Within HSE12s, the (101) surface of Ta5Cu4Ge4 in I4/m (film thickness 3.4 Å) is found to have a calculated bandgap energy of 0.00 eV.
Molybdenum substituting for manganese in orthorhombic MnAl6 (1 in every 4 substituted) was studied in DFT-r2SCAN, where its unit-cell edge length a equals 7.535 Å, its lattice parameter b equals 6.464 Å, its unit-cell parameter c equals 8.829 Å, its average distance from the dopant site to its 10 nearest neighbors equals 2.612 Å and its ΔV/V (per-atom volumes) equals 2.770 %.
Within MACE-MPA-0 (machine-learned potential), BaSr3Cu2Si4O14 in Cm is found to have an average volume per atom of 14.7 Å^3/atom.
Within r²SCAN+D3(BJ), Mg2Zn4S5N in Cm (pair arrangement: intermediate) is found to have a pair interaction energy E_int (negative values indicate attraction) of -0.242 eV.
Within DFT-HSE06, V8CdIr7 in C2/m (long dopant–dopant distance) is found to have a DOS near EF (about ±0.4 eV) of 0.607 states/eV per atom.
Within DFT-PBEsol, the (010) surface of Sc2Te3 in Immm (film thickness 17.3 Å) (remark: doubtful: the gap is so narrow that the bands may be crossed or inverted) is found to have a calculated bandgap energy of 0.14 eV.
Within DFT-r2SCAN, In3Ga2P5 in C2 is found to have a direction-averaged hole mass mh (harmonic mean) of 0.197 m0.
Within DFT-r2SCAN, the (101) surface of VRu3Ge2 in P4/mmm (film thickness 11.3 Å) is found to have a magnetic moment per atom of 0.00 Bohr magnetons per atom.